Calculated properties

## Mg(0001) [P6_3/mmc]/Ge2Sb2Te5(0001) [P-3m1] stack
r2SCAN+rVV10 results
remark: this method failed a lab check: work of separation
work of separation: 0.59 J m⁻²

## Fm-3m VN(100) on P6/mmm AlB2(10-12)
r2SCAN+rVV10 results
work of separation: 1.30 J m⁻²
shortest nearest-neighbor distance across the interface: 1.99 Å
work function of VN minus that of AlB2: -0.10 eV